cubic ordered InSb0.75P0.25 (space group P-43m); LDA; volume per atom: 31 Å3/atom
trigonal NiCuAl intermetallic (space group P3m1); PW91; volume per atom: 13 Å3/atom
orthorhombic ZrTaMo intermetallic (space group Cmme), SL with (m, n) = (2, 2); EAM (force field) (remark: doubtful: it relaxed to a cell whose proportions differ from the given one's by over 8%); volume per atom: 19 Å3/atom
monoclinic gold copper tin antimonide Au3CuSn2Sb2 (space group P2), SL with (m, n) = (2, 2); PBE; volume per atom: 23 Å3/atom
InGaSb2 (space group P3m1); PET-OMat-S (machine-learned potential); volume per atom: 33 Å3/atom
MgSiS3 (space group Cc); PBEsol; volume per atom: 22 Å3/atom
orthorhombic HfMgZn4 intermetallic (space group Pmma), SL with (m, n) = (2, 2); PBE; volume per atom: 17 Å3/atom
orthorhombic AgAuPdSn intermetallic (space group Pmn2_1); AM05; volume per atom: 17 Å3/atom